First-principles data

A surface Si atom (bonded to 3 O, and to C of the adsorbate; 1.4 Å below the adsorbate-free surface's top heavy atom) beside reacted AlEt3 (split into C4H10Al (on O) and C2H5 (on Si)) on dehydrated a-SiO2 surface carrying free OH groups (1.4 per nm²) alongside strained, exposed Si atoms (surface coverage 0.69 nm⁻²) was studied in r2SCAN+rVV10 (remark: one small patch, and a learned potential made the glass; the surface is metastable, as it has a lower form; other products may be lower), where its minimum Si–O bond length equals 1.62 angstrom, its d_max(Si–O) equals 1.65 angstrom and its Si–C bond length to the adsorbate equals 1.84 angstrom.